First-principles data

crystal & space group & method & remark & result \\
\hline
cubic Si(111)/tetragonal ZrSiO₄(100) stack & - & r2SCAN+rVV10 with HSE06 band edges & - & valence band discontinuity ΔE_v (positive if higher in Si) 4.76 eV; conduction band discontinuity ΔE_c (positive if higher in Si) -0.615 eV \\
orthorhombic Ta₃N₅(001) with a tetragonal PrOCl(001) overlayer & - & r2SCAN+rVV10 & - & work of separation 0.392 J/m²; d_min (film–substrate) 2.74 angstrom; interface dipole -0.581 eV \\
I4/mmm In(101) on R-3m MoB2(10-14) & - & r2SCAN+rVV10 & - & work of separation 1.85 J/m²; d_min (film–substrate) 2.38 angstrom; work function of In minus that of MoB₂ -0.753 eV \\
monoclinic TaON(100) with a rhombohedral GeSb₂Te₄(0001) overlayer & - & r2SCAN+rVV10 & - & work of separation 0.304 J/m²; d_min (film–substrate) 3.03 angstrom; interface dipole -0.482 eV \\
tetragonal BiOF(001)/cubic Si(100) stack, fit 3 & - & r2SCAN+rVV10 with HSE06 band edges & - & valence band discontinuity ΔE_v (positive if higher in BiOF) -2.41 eV; conduction band discontinuity ΔE_c (positive if higher in BiOF) 0.675 eV \\
hexagonal MoS₂(0001) with a cubic Cu(111) overlayer & - & r2SCAN+rVV10 & - & d_min (film–substrate) 2.38 angstrom; interface dipole 0.417 eV \\
I41/amd YSi2(001) on Pm-3m FeNi3(100) & - & r2SCAN+rVV10 & - & work of separation 4.09 J/m²; d_min (film–substrate) 2.15 angstrom; work function of YSi₂ minus that of FeNi₃ -0.349 eV \\
cubic BaMoO₃(100) on monoclinic HfO₂(111) & - & r2SCAN+rVV10 with HSE06 band edges & this method failed a lab check: a barrier's change between two metals on one substrate & n-type Schottky barrier height 1.36 eV; p-type Schottky barrier height 4.30 eV \\
NbSe₂ contact to HfS₂ monolayer & - & r2SCAN+rVV10 & - & energy per unit area to separate the interface into unrelaxed slabs 0.256 J/m²; vertical distance between the monolayer and the surface 3.34 angstrom; contact work function 5.78 eV; sheet-induced vacuum level shift -0.0471 eV \\
BiPbTl & Imm2 & DFT (r2SCAN) & - & formation energy 0.0 eV per atom \\
cubic Ca₂Nb₂O₇(110)/rhombohedral LaAlO₃(11-20) stack & - & r2SCAN+rVV10 with HSE06 band edges & - & valence band discontinuity ΔE_v (positive if higher in Ca₂Nb₂O₇) 0.884 eV; conduction band discontinuity ΔE_c (positive if higher in Ca₂Nb₂O₇) -1.43 eV \\
F-43m BeTe(110) on Fdd2 PtF4(110) & - & r2SCAN+rVV10 & - & work of separation 1.95 J/m²; d_min (film–substrate) 1.43 angstrom; interface dipole -2.99 eV \\
hexagonal PbI₂(0001) [4H polytype]/orthorhombic BeO₂H₂(101) stack & - & r2SCAN+rVV10 with HSE06 band edges & - & valence band discontinuity ΔE_v (positive if higher in PbI₂) 2.86 eV; conduction band discontinuity ΔE_c (positive if higher in PbI₂) -2.55 eV \\
cubic InSb(110) with a hexagonal MoTe₂(0001) overlayer, fit 3 & - & r2SCAN+rVV10 & - & work of separation 0.220 J/m²; d_min (film–substrate) 3.52 angstrom; interface dipole 0.00757 eV \\
orthorhombic InBr(111) with an orthorhombic Ta₃N₅(001) overlayer & - & r2SCAN+rVV10 & - & work of separation 1.11 J/m²; d_min (film–substrate) 2.39 angstrom; interface dipole -1.31 eV \\
rhombohedral MgCN₂(11-20) with a cubic Cs₂ZrCl₆(100) overlayer & - & r2SCAN+rVV10 & - & work of separation 0.229 J/m²; d_min (film–substrate) 2.81 angstrom; interface dipole -0.987 eV \\
cubic AlAs(110) with a cubic Cu(110) overlayer, fit 2 & - & r2SCAN+rVV10 & this method failed a lab check: work of separation & work of separation 1.71 J/m² \\
tetragonal InPS₄(100) with a cubic MgO(100) overlayer & - & r2SCAN+rVV10 & - & work of separation 0.196 J/m²; d_min (film–substrate) 2.92 angstrom; interface dipole 0.0446 eV \\
trigonal HfSe₂(0001) with a cubic Pt(111) overlayer, fit 2 & - & r2SCAN+rVV10 & this method failed a lab check: work of separation & work of separation 0.943 J/m² \\
a-La₀.₅Sr₀.₅O₀.₇₆N₀.₃₃/4H-SiC & - & r2SCAN with hybrid band edges & a learned potential made the glass & hole barrier height -0.142 eV \\
R-3m Bi(0001) on Pmn21 Cu2HgSiS4(110) & - & r2SCAN+rVV10 & - & d_min (film–substrate) 2.87 angstrom; interface dipole -0.816 eV \\
tetragonal IrO₂(110) on hexagonal AlN(10-10) & - & r2SCAN+rVV10 with HSE06 band edges & this method failed a lab check: a barrier's change between two metals on one substrate & n-type Schottky barrier height 3.69 eV; p-type Schottky barrier height 1.96 eV \\
monoclinic TaON(11-1) with a monoclinic XeF₃(010) overlayer & - & r2SCAN+rVV10 & - & work of separation 1.38 J/m²; d_min (film–substrate) 1.90 angstrom; interface dipole -0.0397 eV \\
Fm-3m Al(100) on R-3m CaCN2(01-12) & - & r2SCAN+rVV10 & this method failed a lab check: work of separation & work of separation 0.499 J/m² \\
R3m InSe(0001) on R-3m RbHoSe2(11-20), fit 2 & - & r2SCAN+rVV10 with HSE06 band edges & 4f levels left out & valence band discontinuity ΔE_v (positive if higher in InSe) -0.457 eV; conduction band discontinuity ΔE_c (positive if higher in InSe) -1.90 eV \\
hexagonal TlInS₂(0001)/tetragonal CuInS₂(101) stack & - & r2SCAN+rVV10 with HSE06 band edges & - & valence band discontinuity ΔE_v (positive if higher in TlInS₂) 0.187 eV; conduction band discontinuity ΔE_c (positive if higher in TlInS₂) -0.218 eV \\
cubic YB₆(110) on tetragonal InGaAs₂(112) [zincblende (110)] & - & r2SCAN+rVV10 with HSE06 band edges & this method failed a lab check: a barrier's change between two metals on one substrate & n-type Schottky barrier height 0.403 eV; p-type Schottky barrier height 0.156 eV \\
tetragonal SrWO₄(001) with a trigonal Si₃N₄(10-10) overlayer & - & r2SCAN+rVV10 & - & work of separation 1.36 J/m²; d_min (film–substrate) 1.66 angstrom; interface dipole 1.20 eV \\
CdS(10-10)–W interface & - & r2SCAN with HSE06 band edges & this method failed a lab check: a barrier's change between two contacts on one III–V crystal; this method failed a lab check: a barrier's change between two nitrides or other such compounds on Si or Ge & n-type Schottky barrier height -0.164 eV; p-type Schottky barrier height 2.33 eV \\
InGaAs₂(110)–TiGe₂ interface & - & DFT (r2SCAN) & - & interfacial energy σ 0.838 J/m² \\
cubic Ir(111) on tetragonal Ba₂ZnN₂(110) & - & r2SCAN+rVV10 with HSE06 band edges & this method failed a lab check: a barrier's change between two metals on one substrate & n-type Schottky barrier height 0.0735 eV; p-type Schottky barrier height 1.11 eV \\
R32 Ni3S2(10-11) on P63/mmc Ru(10-10) & - & r2SCAN+rVV10 & - & work of separation 3.04 J/m²; d_min (film–substrate) 2.32 angstrom; work function of Ni₃S₂ minus that of Ru -0.108 eV \\